{"compound": "AgHS", "space_group": "No. 26", "method": "LDA", "hole effective mass mh* harmonically averaged over directions [m_e]": 0.597}
{"compound": "C2N4O4Te3", "space_group": "C2/c", "system": "-1.2% uniaxial strain along [010]", "method": "HSE06+D3", "average volume per atom [Å^3/atom]": 18.7}
{"compound": "Ga2Ti5ZrO2", "space_group": "No. 38", "method": "PBEsol+DMFT", "largest screened d-shell local moment in the paramagnetic phase [Bohr magnetons]": 0.177, "max. d-shell μ_inst [Bohr magnetons]": 1.617, "m*/m_band": 1.216}
{"compound": "NbP", "space_group": "No. 62", "method": "LAK", "density of states within about 0.4 eV of the Fermi energy [states/eV per atom]": 0.455}
{"compound": "Pb2P2O5", "space_group": "No. 71", "method": "r²SCAN", "average volume per atom [Å^3/atom]": 19.5}
{"compound": "AlGa3P2As2", "space_group": "No. 42", "system": "+1.5% biaxial strain in the (100) plane", "method": "HSE06", "average volume per atom [Å^3/atom]": 22.1}
{"compound": "Pb2ZnBa", "space_group": "No. 139", "system": "+1.5% uniaxial strain along [110]", "method": "r²SCAN", "density of states within about 0.2 eV of the Fermi energy [states/eV per atom]": 0.472, "E_strained − E_unstrained [meV/atom]": 0.631, "uniaxial tensile stress (negative in compression) [GPa]": 0.626}
{"compound": "ScZr3Cu4", "space_group": "I4/mmm", "system": "I4/mmm order with 42% unlike pairs", "method": "PBEsol", "density of states within about 0.4 eV of the Fermi energy [states/eV per atom]": 1.098, "energy difference ΔE with respect to the P4/mmm ordered configuration [meV/atom]": 6.301}
{"compound": "CuGdSTe", "space_group": "No. 166", "method": "r²SCAN", "net magnetization [μB/atom]": 1.75}
{"compound": "CoMoSi", "space_group": "No. 129", "method": "revTPSS", "calculated VBM–CBM gap [eV]": 0.00}
{"compound": "Tl2TeCl4Br2", "space_group": "No. 139", "method": "OFR2", "average volume per atom [Å^3/atom]": 29.1}
{"compound": "MgZn3S4", "space_group": "No. 65", "method": "MACE-MPA-0 (machine-learned potential)", "E_form [eV/atom]": -0.73}